Computed values

crystal	symmetry	case	theory	wavenumber of the lowest-lying optical phonon at the Brillouin zone centre (negative if imaginary) [1/cm]	orientationally averaged electronic relative permittivity εr,∞	long-wavelength refractive index n∞ averaged over polarisation directions	observed
quartz-type beryllium fluoride	P3121	strained +2.25% in shear between [11-20] and [0001]	PBE	74.30	1.774	1.332	unstrained BeF2 (phase not stated): refractive index = 1.328 (at 589 nm)